* Ca₃Sn₂ [P4₃2₁2]: DFT (r2SCAN) energy above the hull (EAH) 30 meV per atom, cohesive energy per atom 3.28 eV/atom, calculated density 3.92 g cm⁻³, ΔH_f (incl. SOC) -0.731 eV/atom